First-principles data

Within HSE06 hybrid DFT, the C-Al pair (C_O–Al_Zr) in monoclinic zirconium oxide [P21/c] (charge 0, spin 1/2, on the O site with 3 Zr at a mean 2.09 Å, about C1 symmetry, nucleus: Zr with 7 O at 2.03 to 2.34 Å, 3.31 Å from the atom with the most spin) (remark: this charge is never the stable one; the isotropic part is numerically unsure by about 3 MHz; the isotropic part lacks core polarization) is found to have a smallest-magnitude principal value of the ⁹¹Zr hyperfine tensor of -6.95 MHz, an intermediate-magnitude principal value of the ⁹¹Zr hyperfine tensor of -7.54 MHz and a ⁹¹Zr principal hyperfine coupling constant of largest magnitude of -11.8 MHz.